First-principles data

| Crystal | Symmetry | Case | Functional | Calculated band gap [eV] | expt. |
|---|---|---|---|---|---|
| (110)-oriented CrK3H6 surface | Fm-3m | 8.9 Å film | DFT-HSE06 | 3.5 | - |
| (101)-oriented Ta2Ge surface | I4/mcm | 10.0 Å film | HISS | 0.0 | bulk Ta2Ge (phase not stated): band gap 0 eV (a metal, no gap) |